First-principles data

Within DFT (r2SCAN), the (103) surface of SrCu2Ge2 in I4/mmm (slab: large) is found to have a DFT-r2SCAN adsorption energy of atomic hydrogen of -0.18 eV. Within HSEsol, Li2Pb3Cl8 in C2/m is found to have a theoretical electronic band gap of 4.2 eV. Ta5Ge6 in P-1 was studied in a learned potential, on a structure that the potential relaxed and DFT didn't, where its volume after relaxation with a machine-learning interatomic potential instead of DFT equals 17.07 Å^3/atom, its formation energy from a machine-learning potential on its own relaxed structure without DFT relaxation equals -0.145 eV atom⁻¹ and its ML-potential decomposition energy (negative if stable, structure relaxed by the potential and not by DFT) equals 212 meV/atom. K3La2V3O12 in C2/c was studied in DFT (r2SCAN), where its calculated density equals 3.85 g cm⁻³, its E_hull (compound itself excluded from the hull) equals 12 meV/atom and its E_coh per atom equals 5.86 eV atom⁻¹.